{"formula": "TiN(111), with a full layer of O in the places of the next N, and H on one O in three", "case": "Si atom (in Cl5Si2; bonded to 2 Cl and Si, and to O of the surface) of the adsorbed product of the step O-H* + Si2Cl6 → O-Si(SiCl3)Cl2* + HCl (SiCl3 = trichlorosilyl), coverage 1.08 per nm²", "xc": "r2SCAN+rVV10", "remark": "an idealized termination; the product may have lower forms", "bond length Si-Cl [Å]": 2.04, "bond length Si-Si [Å]": 2.36, "bond length Si-O (to the surface) [Å]": 1.64, "height above the adsorbate-free surface's top heavy atom [Å]": 1.8}